First-principles data

| Formula | System | Functional | Remark | Zero phonon line (hole capture at charge -1) [eV] | Relaxation energy (hole capture at charge -1) [eV] | Mean phonon energy (hole capture at charge -1) [meV] | Lower bound on the Huang Rhys factor (hole capture at charge -1) | Classical barrier to nonradiative capture (hole capture at charge -1) [eV] | Emission peak if radiative (hole capture at charge -1) [eV] |
|---|---|---|---|---|---|---|---|---|---|
| CdI2-type NiO₂ | v_Ni defect | r²SCAN+rVV10 with HSE06 band edges | further charges may be stable | 1.75 | 0.15 | 49 | 3.0 | 4.33 | 1.60 |